At the r2SCAN ΔSCF level, the B$_{\mathrm{C}}$–S$_{\mathrm{C}}$ center in 4H-SiC (4H polytype, charge +1, on the C site with 4 Si at 1.89 Å and the C site with 4 Si at 1.88 to 1.90 Å, atom: B with 4 Si at 1.87 to 1.92 Å, part of the defect) (remark: such values missed their lab check, which had only other elements) shows a core-level B 1s binding-energy shift (relative to B on Si's site at charge -1) of -3.00 eV, an initial-state part of the B 1s shift (relative to B on Si's site at charge -1) of -2.76 eV and a final-state (screening) part of the B 1s shift (relative to B on Si's site at charge -1) of -0.24 eV.
At the PBEsol ΔSCF on r2SCAN geometries level, the B$_{\mathrm{Be}}$–V$_{\mathrm{Be}}$ center in alpha-BeO (charge -1, atom: B with 4 O at 1.42 to 1.55 Å, part of the defect) (remark: such values missed their lab check, which had only other elements) shows a core-level B 1s binding-energy shift (relative to B on Be's site at charge +1) of -1.49 eV.